Calculated properties

GGA-PBE gives CeZrRe4 (space group P-3m1) a density of 14.74 g/cm³, an energy above competing phases of 6 meV/atom, a cohesive energy of 7.20 eV/atom and a states at Fermi level of 1.06 per eV per atom.
r2SCAN+rVV10 predicts that Na3TcO5 (space group P4/nmm) has a density of 3.11 g/cm³, an energy above competing phases of 52 meV/atom and a cohesive energy of 4.44 eV/atom.
Measurements on Cu2ZnSiS4 (α, orthorhombic) find a density of 3.964 g/cm³ (X-ray density). r²SCAN gives wurtz-kesterite Cu2ZnSiS4 a density of 4.04 g/cm³, an energy above competing phases of -17 meV/atom and a cohesive energy of 3.90 eV/atom.
r²SCAN gives TlCu5Se3 (space group P21/m) a density of 7.31 g/cm³ and a cohesive energy of 3.45 eV/atom.
r²SCAN gives Cs2Pt3CdTl4 (space group P63/mmc) a density of 9.75 g/cm³, an energy above competing phases of -32 meV/atom, a cohesive energy of 3.07 eV/atom and a states at Fermi level of 0.28 per eV per atom.
r²SCAN predicts that Cs2BaW2O8 (space group C2/c) has a density of 5.72 g/cm³, an energy above competing phases of -1 meV/atom and a cohesive energy of 5.84 eV/atom.
r²SCAN gives Ba3O(CO4) (space group Pnma) a density of 5.83 g/cm³, an energy above competing phases of 54 meV/atom and a cohesive energy of 5.64 eV/atom.
r²SCAN predicts that Ca2PbBi2O9 (space group R-3) has a density of 6.95 g/cm³, an energy above competing phases of 23 meV/atom and a cohesive energy of 4.30 eV/atom.
r²SCAN gives Sr2TiGeO6 (space group Fm-3m) a density of 5.69 g/cm³ and a cohesive energy of 5.90 eV/atom.
r²SCAN gives TiNb3Cu2 (space group P4mm) a density of 7.95 g/cm³, a cohesive energy of 5.29 eV/atom and a states at Fermi level of 0.834 per eV per atom.
r2SCAN+rVV10 predicts that La2RuTl (space group Pmmn) (without spin polarization) has a density of 8.67 g/cm³, a cohesive energy of 4.79 eV/atom and a states at Fermi level of 0.676 per eV per atom.
r²SCAN predicts that trigonal K3Na(SeO4)2 has a density of 3.20 g/cm³, an energy above competing phases of -6 meV/atom and a cohesive energy of 3.78 eV/atom.
r²SCAN gives PdPtAg (space group Imm2) a density of 14.41 g/cm³, an energy above competing phases of 73 meV/atom, a cohesive energy of 4.21 eV/atom and a states at Fermi level of 1.07 per eV per atom.
r2SCAN+rVV10 predicts that AgCuI2 (space group I-42d) has a density of 5.81 g/cm³, an energy above competing phases of 26 meV/atom and a cohesive energy of 2.76 eV/atom.
In experiments on LuSBr (Pmmn), the density is 5.67 g/cm³ (FeOCl type, X-ray density). r2SCAN+D4 predicts that LuSBr (space group Pmmn) has a density of 5.63 g/cm³ and an energy above competing phases of -15 meV/atom.
r²SCAN gives Ca3H2S2 (space group R-3m) a density of 2.33 g/cm³ and a cohesive energy of 4.08 eV/atom.
r²SCAN predicts that TmMg2 (space group P4/nmm) has a density of 4.79 g/cm³, an energy above competing phases of 34 meV/atom and a states at Fermi level of 0.45 per eV per atom.
GGA-PBE gives C15 LaOs2 (space group Fd-3m) a density of 14.80 g/cm³, an energy above competing phases of 62 meV/atom, a cohesive energy of 7.03 eV/atom and a states at Fermi level of 1.22 per eV per atom.
r²SCAN gives LiSn2N3 (space group Cmc21) a density of 5.62 g/cm³, an energy above competing phases of 35 meV/atom and a cohesive energy of 3.87 eV/atom.
GGA-PBEsol predicts that Zr2VAs2 (space group P4/nmm) has a density of 7.30 g/cm³ and a states at Fermi level of 0.41 per eV per atom.
r²SCAN gives HoNi4Sb2 (space group P42/mnm) a density of 9.58 g/cm³, an energy above competing phases of 96 meV/atom and a states at Fermi level of 0.61 per eV per atom.
r2SCAN+D4 gives LaOI (space group P4/nmm) a density of 5.83 g/cm³ and an energy above competing phases of -180 meV/atom.
In the lab, PbPtF6 (BaGeF6 type, R-3m) shows a density of 7.98 g/cm³ (powder). optB86b-vdW gives PbPtF6 (space group R-3) a density of 8.08 g/cm³ and an energy above competing phases of -132 meV/atom.
r²SCAN predicts that La2Mg3Ag (space group P4332) has a density of 4.81 g/cm³, an energy above competing phases of 25 meV/atom, a cohesive energy of 2.83 eV/atom and a states at Fermi level of 0.64 per eV per atom.
r2SCAN+rVV10 gives Cu2Te5I2 (space group P-3m1) a density of 5.96 g/cm³, an energy above competing phases of 162 meV/atom, a cohesive energy of 2.59 eV/atom and a states at Fermi level of 0.57 per eV per atom.
As measured, BiSCl (Pnma) has a density of 6.04 g/cm³ (298 K, X-ray). r2SCAN+rVV10 predicts that BiSCl (space group P-3m1) has a density of 5.46 g/cm³, an energy above competing phases of 54 meV/atom and a cohesive energy of 3.09 eV/atom.
r²SCAN gives KCu4Ge2 (space group R-3m) a density of 5.77 g/cm³, an energy above competing phases of 70 meV/atom, a cohesive energy of 3.48 eV/atom and a states at Fermi level of 0.43 per eV per atom.
r²SCAN gives L12 Pt3Pb (space group Pm-3m) a density of 19.19 g/cm³, an energy above competing phases of 36 meV/atom, a cohesive energy of 5.08 eV/atom and a states at Fermi level of 0.29 per eV per atom.
r²SCAN gives ZrNi4P2 (space group P42/mnm) a density of 7.64 g/cm³, an energy above competing phases of -20 meV/atom, a cohesive energy of 5.29 eV/atom and a states at Fermi level of 0.82 per eV per atom.
r²SCAN predicts that LaRhBi (space group Pnma) has a density of 10.09 g/cm³, an energy above competing phases of 37 meV/atom, a cohesive energy of 4.74 eV/atom and a states at Fermi level of 0.89 per eV per atom.
r²SCAN predicts that BaPtP (space group P213) has a density of 8.51 g/cm³, an energy above competing phases of -142 meV/atom, a cohesive energy of 4.96 eV/atom and a states at Fermi level of 0.31 per eV per atom.
r²SCAN gives C15 LaRu2 (space group Fd-3m) a density of 10.01 g/cm³, a cohesive energy of 5.61 eV/atom and a states at Fermi level of 0.95 per eV per atom.